ordered Mg₀.₂₅Zn₀.₇₅O (P3m1, trigonal), neutral point defect v(Mg), 32 atoms per supercell, pure elements as reference by PBE => formation energy 7.94 eV
Mo2S3Se (P3m1), neutral S vacancy (site 2 of 3), 24-atom cell, from the pure elements by PET-OMat-S+D3(BJ) (machine-learned potential) => formation energy 3.55 eV
ordered Mg₀.₅Zn₀.₅Se (P3m1, trigonal), neutral point defect v(Zn), 36 atoms per supercell, pure elements as reference by PBEsol => formation energy 3.64 eV
SiO₂ (P6₃22, hexagonal), neutral point defect Oᵢ, 36-atom cell, O-rich growth conditions by r2SCAN+D3(BJ) (remark: doubtful: it includes the strain energy of another functional's geometry) => formation energy 3.01 eV
ordered Hf₀.₅Zr₀.₅O₂ (Pmn2₁, orthorhombic), neutral point defect Zr(Hf), 24 atoms per supercell, pure elements as reference by PBEsol => formation energy 0.37 eV
InAl2N3 (Cm), neutral Al vacancy (site 2 of 4), 36-atom cell, from the pure elements by SevenNet-0 (machine-learned potential) => formation energy 9.12 eV
ordered Ga₀.₂Al₀.₈N (C2/m, monoclinic), neutral point defect v(Al) (site 2 of 2), 30 atoms per supercell, pure elements as reference by PBE => formation energy 6.95 eV
LiAsF₆ (R3̄, rhombohedral), neutral point defect Fᵢ, 32 atoms per supercell, pure elements as reference by PBE (remark: doubtful: it includes the strain energy of another functional's geometry) => formation energy 1.60 eV